First-principles data

PBEsol+DMFT gives Ni5Cu2Au2 in #71 (+1% biaxial strain in the (001) plane) a largest lasting moment of a d shell in the paramagnet of 0.351 μB, a largest instantaneous moment of a d shell of 1.020 μB and a mass enhancement of the quasiparticles of 2.424.